HSE06 predicts that a Rb2TeO2F4(101) slab (I4/m, tetragonal) (20.4 Å thick film) has an ionization potential of 7.56 eV.

HSE06 predicts that a CsSnSb(11-20) slab (P63mc, hexagonal) (9.0 Å thick film) has an ionization potential of 3.55 eV.

HISS gives an ordered Mg0.75Zn0.25O(010) slab (Cm, monoclinic) (6.6 Å thick film) an ionization potential of 7.15 eV.

sX-LDA gives a CaAl2Te4(100) slab (I422, tetragonal) (8.0 Å thick film) an ionization potential of 6.20 eV.